First-principles data

compound & space group & theory & result \\
\hline
C$_{13}$H$_{14}$FNO$_{2}$S$_{2}$Si & P-1, No. 2 & r2SCAN + spin-orbit coupling & valence spin splitting 0.00 meV; valence spin splitting coefficient α 0.00 eV Å; conduction spin splitting 0.00 meV; conduction spin splitting coefficient α 0.00 eV Å \\
SrCaCr$_{2}$O$_{8}$ & I-4m2, No. 119 & r2SCAN + spin-orbit coupling & valence spin splitting 0.00 meV; conduction spin splitting 0.00 meV \\
C8H3BrS3 & P21/c & r2SCAN + spin-orbit coupling & valence spin splitting 0.00 meV; valence spin splitting coefficient α 0.00 eV Å; conduction spin splitting 0.00 meV; conduction spin splitting coefficient α 0.00 eV Å \\
C$_{6}$H$_{2}$NF$_{5}$ & Cc, No. 9 & r2SCAN + spin-orbit coupling & valence spin splitting 0.00 meV; conduction spin splitting 0.00 meV \\
ZnTeO$_{4}$ & P2/c, No. 13 & r2SCAN + spin-orbit coupling & valence spin splitting 0.00 meV; valence spin splitting coefficient α 0.00 eV Å; conduction spin splitting 0.00 meV; conduction spin splitting coefficient α 0.00 eV Å \\
NaCaPaS$_{4}$ & Imma, No. 74 & r2SCAN + spin-orbit coupling & valence spin splitting 0.00 meV; valence spin splitting coefficient α 0.00 eV Å; conduction spin splitting 0.00 meV; conduction spin splitting coefficient α 0.00 eV Å \\
K$_{6}$MoP$_{4}$ & P6$_{3}$mc, No. 186 & r2SCAN + spin-orbit coupling & valence spin splitting 0.00 meV; conduction spin splitting 0.00 meV \\
FrAgF6 & R-3m & r2SCAN + spin-orbit coupling & valence spin splitting 0.00 meV; valence spin splitting coefficient α 0.00 eV Å; conduction spin splitting 0.00 meV; conduction spin splitting coefficient α 0.00 eV Å \\